| Formula | System | Functional | Remark | Result |
|---|---|---|---|---|
| hydroxylated rutile SnO₂(110) with 4.7 terminal OH and 4.7 μ-OH per nm² | reaction O-H* + Sn(hmds)2 → O-Sn(hmds)* + SiMe3(NHSiMe3) (first ligand exchange; hmds = bis(trimethylsilyl)amido), slab model with a 1.29 nm² lateral cell | HSE06-D3(BJ)//r2SCAN+rVV10 | r2SCAN+rVV10 missed its lab check on barriers; other bonds change too; sensitive to the slab's thickness; the path ends above the lowest product, and the step's own rise may be far lower | overall barrier height, largest energy difference between any state and a later, higher one, counting desorption 1.04 eV |
| O diffusion into the Ru(101̄0) surface | most weakly bound atom of a 14.4 atoms/nm² O adlayer (10 per cell), the rest remaining adsorbed, from its most stable subsurface site within 2.15 Å of the surface to its most stable site at a depth of 2.15–4.3 Å | r2SCAN+rVV10 on rescaled rev-vdW-DF2 geometries | not checked against measurements | overall electronic energy barrier (w/o ZPVE) 2.32 eV |
| H diffusion into the Mo(111) surface | 1.9 H atoms/nm², from the lowest-energy site within 2.15 Å below the surface to the lowest-energy site at a depth of 2.15–4.3 Å | r2SCAN+rVV10 on rescaled rev-vdW-DF2 geometries | the same calculation in rev-vdW-DF2 missed its lab check | overall electronic energy barrier (w/o ZPVE) 0.24 eV |
| hydroxylated m-HfO₂(1̄11) with 2.3 terminal and 2.3 bridging OH groups per nm² | reaction O-H* + Cu(acac)2 → O-Cu(acac)* + Hacac (first ligand exchange), slab model with a 1.31 nm² lateral cell | rev-vdW-DF2//r2SCAN+rVV10 | r2SCAN+rVV10 missed its lab check on barriers; a higher saddle may lie on the way; a lower path may exist | overall barrier height, largest energy difference between any state and a later, higher one, counting desorption 1.68 eV |
| out-diffusion of sulfur at the (0001) face of titanium | 1.9 S atoms/nm², from the lowest-energy site at a depth of 2.15–4.3 Å to the lowest-energy site within 2.15 Å below the surface | r2SCAN+rVV10 on rescaled rev-vdW-DF2 geometries | not checked against measurements; magnetic, but relaxed without spin | overall electronic energy barrier (w/o ZPVE) 1.74 eV |
| inward migration of carbon at the Al/Ru-terminated (110) surface of RuAl | 1.3 × 10¹⁴ C atoms/cm², from the preferred adsorption site to the preferred site up to 2.15 Å below the surface | RPBE on rescaled rev-vdW-DF2 geometries | not checked against measurements | overall electronic energy barrier (w/o ZPVE) 1.35 eV |
| α-cristobalite SiO₂(101) with a single-silanol density of 4.9 × 10^14 cm⁻² | etch step (*O)2(*S)SiF + HF(g) + NH3(g) → (*O)(*S)SiF2 + *OH + NH3(g) (HF breaking the Si-O back bond, with NH3 as the proton's relay; S in place of one of the site's O neighbours), periodic surface cell, 1.63 nm² in area | RPBE//r2SCAN+rVV10 | r2SCAN+rVV10 missed its lab check on barriers; a better way to the gas may need less; a higher saddle may lie on the way; the saddle covers only a later part of the step | maximum energy climb along the path through desorption, from any state to a later one 1.39 eV |
| HfF₄(100) facet | ligand transfer F* + Al(CH3)3 → CH3* + AlF(CH3)2, which hands CH3 to a top Hf atom (originally bonded to 6 F; already with 2 CH3 in place of as many F), periodic surface cell, 1.52 nm² in area | r2SCAN+rVV10 | this method missed its lab check on barriers; a higher saddle may lie on the way; a lower path may exist; the barrier may be largely the molecule's release from another site; the ligand ends on another atom; the product has a lower form; the saddle covers only part of the step; the saddle may be that of another motion | maximum energy climb along the path through desorption, from any state to a later one 2.78 eV |
| fluorinated α-Al₂O₃(0001) with 10.2 F/nm² | ligand transfer F* + B(CH3)3 → CH3* + BF(CH3)2, which hands CH3 to a top Al atom (originally bonded to 2 O and 2 F), periodic surface cell, 1.37 nm² in area | ωB97M-V//r2SCAN+rVV10 | r2SCAN+rVV10 missed its lab check on barriers; a more strongly bound state lies off this path; the starting site has a lower form | maximum energy climb along the path through desorption, from any state to a later one 0.44 eV |
| fluorinated β-Ga₂O₃(010) with 11.6 F/nm² | ligand transfer F* + CH3COCl → Cl* + CH3COF, which hands Cl to a top Ga atom (originally bonded to 3 F and 2 O), periodic surface cell, 1.37 nm² in area | rev-vdW-DF2//r2SCAN+rVV10 | r2SCAN+rVV10 missed its lab check on barriers; a lower path may exist; a more strongly bound state lies off this path; the barrier may be largely the molecule's release from another site; the ligand ends on another atom; the saddle covers only part of the step; the surface is metastable, as it has a lower form | maximum energy climb along the path through desorption, from any state to a later one 0.53 eV |
| outward diffusion of C at the Si/Ti-terminated Ti5Si3(0001) surface | 2.1 C atoms/nm², from its most stable site 2.15 to 4.3 Å deep to that up to 2.15 Å deep | rev-vdW-DF2 | not checked against measurements | overall electronic energy barrier (w/o ZPVE) 3.39 eV; zero-point energy correction to the barrier -0.02 eV; prefactor of the rate constant at 300 °C 8.2e+12 s⁻¹ |
| outward diffusion of H at the Si-terminated Mo3Si(110) surface | the most weakly bound atom of an adsorbed layer of 10.3 H atoms/nm² (7 per cell), with the others left on the surface, from its most stable site up to 2.15 Å deep to that on the surface | rev-vdW-DF2 | not checked against measurements; a lower route may have been missed | overall electronic energy barrier (w/o ZPVE) 0.39 eV; zero-point energy correction to the barrier -0.06 eV; prefactor of the rate constant at 300 °C 1.2e+13 s⁻¹ |
| non-crystalline AlOF | ligand transfer F* + AlCl3 → Cl* + AlFCl2, which hands Cl to a top Al atom (originally bonded to 4 F and 2 O), periodic surface cell, 1.39 nm² in area | r2SCAN+rVV10 | this method missed its lab check on barriers; a higher saddle may lie on the way; a more strongly bound state lies off this path; one site of one small amorphous model; the saddle covers only part of the step; the saddle may be that of another motion; the starting site has a lower form | maximum energy climb along the path through desorption, from any state to a later one 1.92 eV |
| outward diffusion of F at the Si/Ti-terminated TiSi(210) surface | axes b < c < a, 1.0 F atoms/nm², from its most stable site up to 2.15 Å deep to that on the surface | RPBE on rescaled rev-vdW-DF2 geometries | not checked against measurements; a host atom moved far off its site | overall electronic energy barrier (w/o ZPVE) 0.37 eV |
| 5-coordinate surface site on α-AlF₃(011̄2) | ligand transfer F* + SOCl2 → Cl* + SOFCl, which hands Cl to a top Al atom (originally bonded to 5 F), periodic surface cell, 1.92 nm² in area | RPBE//r2SCAN+rVV10 | r2SCAN+rVV10 missed its lab check on barriers; a higher saddle may lie on the way; a lower path may exist; the barrier may be largely the molecule's release from another site; the ligand ends on another atom | maximum energy climb along the path through desorption, from any state to a later one 1.42 eV |
| fluorinated anatase TiO2(101), with 10.3 F per nm² | ligand transfer F* + AlCl(CH3)2 → CH3* + AlFCl(CH3), which hands CH3 to a top Ti atom (originally bonded to 4 O and 2 F), 1.16 nm² cell | RPBE//r2SCAN+rVV10 | r2SCAN+rVV10 missed its lab check on barriers; a higher saddle may lie on the way; a more strongly bound state lies off this path; the path was followed in a higher electronic state | maximum energy climb along the path through desorption, from any state to a later one 1.04 eV |